PET-OMat-S (machine-learned potential) run on molybdenum cobalt silicide (MoCo3Si4) [R3], -0.5% biaxial strain parallel to (0001) finished: energy relative to the unstrained cell = 0.567 meV/atom, mean in-plane stress, positive in tension = -1.496 GPa